{"compound": "clean monoclinic HfO2(-111) slab", "system": "surface Hf atom (bonded to 6 O, and to Cl of the adsorbate; 1.3 Å below the adsorbate-free surface's top heavy atom; one of 4 alike) beside reacted SiMeCl3 (split into CH3Cl2Si (on Hf and O) and Cl (on Hf)), adsorbed at an areal density of 0.76/nm²", "method": "HSE06 ΔSCF on r2SCAN+rVV10 geometries", "remark": "its lab check passed, but had no case like this; other products may be lower; less sure for a transition metal in a compound", "core-level Hf 4f7/2 binding-energy shift (relative to the substrate's own line) [eV]": 0.15}